Computed values

HSE06+SOC predicts that Sb2 Sr1 Zn1 [Pnma] has a undoped carriers of each sign (300 K) of 3.5e+19 per cm³, a undoped carriers of each sign (600 K) of 5.6e+19 per cm³ and a undoped carriers of each sign (900 K) of 9e+19 per cm³.

r²SCAN+SOC gives S3 Sb1 Tl3 [R3m] (remark: The undoped crystal's own electrons and holes change the coefficient by 10 μV/K or more up to 10¹⁸ per cm³ at 900 K, and the second set's often at heavier doping and lower temperature too. Those values hang on the gap, and on giving electrons and holes the same relaxation time. r2SCAN usually makes a gap too narrow. HSE06 gives these bands a gap of 1.58 eV) a undoped carriers of each sign (900 K) of 5.3e+16 per cm³.

r²SCAN+SOC predicts that Ca3Te2Se [Immm] has a undoped carriers of each sign (900 K) of 1.2e+15 per cm³.

HSE06+SOC gives La3 N5 W1 [I4/mcm] a undoped carriers of each sign (900 K) of 2.5e+16 per cm³.

HSE06+SOC predicts that Ag1 In1 Te2 [I-42d] has a undoped carriers of each sign (600 K) of 3.8e+15 per cm³ and a undoped carriers of each sign (900 K) of 1e+17 per cm³.

HSE06+SOC gives ordered SnTe0.2Se0.8 [C2/m] a undoped carriers of each sign (300 K) of 6.5e+17 per cm³, a undoped carriers of each sign (600 K) of 7.5e+18 per cm³ and a undoped carriers of each sign (900 K) of 2.3e+19 per cm³.

HSE06+SOC predicts that Ca2 Ge1 Se3 [Immm] has a undoped carriers of each sign (900 K) of 1.7e+15 per cm³.

HSE06 gives NaCl-type TbAs a undoped carriers of each sign (300 K) of 2.7e+20 per cm³, a undoped carriers of each sign (600 K) of 2.8e+20 per cm³ and a undoped carriers of each sign (900 K) of 3e+20 per cm³.

HSE06+SOC gives Cs1 Cu2 Sc3 Te6 [C2/m] a undoped carriers of each sign (300 K) of 1.3e+15 per cm³, a undoped carriers of each sign (600 K) of 4.2e+17 per cm³ and a undoped carriers of each sign (900 K) of 4e+18 per cm³.

HSE06+SOC predicts that Sn3 Sr5 [I4/mcm] has a undoped carriers of each sign (300 K) of 4e+19 per cm³, a undoped carriers of each sign (600 K) of 1.1e+20 per cm³ and a undoped carriers of each sign (900 K) of 2.1e+20 per cm³.

r²SCAN+SOC gives Ba2 Bi2 O2 Se3 [C2/m] (remark: The undoped crystal's own electrons and holes change the coefficient by 10 μV/K or more up to 10¹⁸ per cm³ at 900 K, and the second set's often at heavier doping and lower temperature too. Those values hang on the gap, and on giving electrons and holes the same relaxation time. r2SCAN usually makes a gap too narrow. HSE06 gives these bands a gap of 1.42 eV) a undoped carriers of each sign (600 K) of 1.1e+15 per cm³ and a undoped carriers of each sign (900 K) of 1e+17 per cm³.

r²SCAN+SOC predicts that Ir1 Si1 Ta1 [Pnma] (remark: The undoped crystal's own electrons and holes change the coefficient by 10 μV/K or more up to 10²¹ per cm³ at 300 K, up to 10²¹ at 600 K and up to 10²¹ at 900 K, and the second set's often at heavier doping and lower temperature too. Those values, of which some even have their sign reversed, hang on the overlap, and on giving electrons and holes the same relaxation time. HSE06 gives these bands no gap) has a undoped carriers of each sign (300 K) of 6.8e+20 per cm³, a undoped carriers of each sign (600 K) of 7.8e+20 per cm³ and a undoped carriers of each sign (900 K) of 9.7e+20 per cm³.